Computed values

Calculations on a free-standing (110) film of 8 cation layers cut from tetragonal (P42/nmc) HfO2 (indexed on a 3.6 × 3.6 × 5.2 Å cell, in-plane lattice relaxed, with areas as cut, bare) with r2SCAN+rVV10 (remark: this method missed its lab check) yield a cation interlayer relaxation Δd_1,2 vs. bulk (counted from the higher-E_vac surface) of 3.5 %, a cation interlayer relaxation Δd_2,3 vs. bulk (counted from the higher-E_vac surface) of 2.2 %, a cation interlayer relaxation Δd_3,4 vs. bulk (counted from the higher-E_vac surface) of 1.0 %, a cation interlayer relaxation Δd_4,5 vs. bulk (counted from the higher-E_vac surface) of 0.8 %, a cation interlayer relaxation Δd_5,6 vs. bulk (counted from the higher-E_vac surface) of 1.3 % and a cation interlayer relaxation Δd_6,7 vs. bulk (counted from the higher-E_vac surface) of 1.7 %. With r2SCAN+rVV10, we obtain for a free-standing (110) film of 4 cation layers cut from non-polar orthorhombic (Pbcn) Hf0.5Zr0.5O2 (indexed on a 5.0 × 5.7 × 5.2 Å cell, Hf and Zr in alternate planes, with 3 H2O taken up on each face per 39 Å² cell) (remark: not checked against measurements; it may have no barrier to the lower form; some molecules are loosely bound and turn easily; sensitive to the arrangement of H; only metastable) a cation interlayer relaxation Δd_1,2 vs. bulk (counted from the higher-E_vac surface) of -0.2 %, a cation interlayer relaxation Δd_2,3 vs. bulk (counted from the higher-E_vac surface) of 0.2 % and a cation interlayer relaxation Δd_3,4 vs. bulk (counted from the higher-E_vac surface) of -0.2 %.